Calculated properties

| Formula | Space group | Case | Functional | Remark | Total magnetic moment per atom [Bohr magnetons per atom] |
|---|---|---|---|---|---|
| WTi2VO8 | Cmmm | - | r2SCAN+D3(BJ) | not the ground state | 0.2 |
| Y₆MnSn₂ | - | slab cut parallel to the (101̄0) plane, ~14 Å thick, indexed on the ordered crystal's axes, outermost Sn replaced by Ge | HSE12 | - | 0.0 |
| KMnSbI₆ | P312 | (112̄0) surface, 15.1 Å thin film | PBEsol | - | 0.6 |
| Ba₂CrO₃F | P4/nmm | - | WC | - | 0.4 |
| RhCo | - | slab cut parallel to the (110) plane, slab thickness ca. 9 Å, Miller indices {100} referred to the underlying cubic lattice | PBEsol | - | 1.1 |
| Ti₂C | - | slab cut parallel to the (100) plane, approximately 10 Å thick, with Cr on the outermost Ti sites | rMS-RPBEl | - | 0.4 |
| IrPt₃Ni₃ | R3̄ | - | LDA | - | 0.3 |
| Co₂Pt | I4₁/amd | (001) surface, 11.0 Å thin film | r2SCAN | - | 1.4 |
| Fe₃Ga₂ | R3̄m | (112̄0) surface, 6.1 Å thin film | r2SCAN | - | 1.6 |
| BaVF₆ | R3̄ | (112̄0) surface, 3.7 Å thin film | r2SCAN | - | 0.1 |
| Pd₂NiAu | P4/mmm | (110) surface, 7.9 Å thin film | r2SCAN | - | 0.4 |
| VW₃O₈ | Immm | - | r2SCAN-L | - | 0.1 |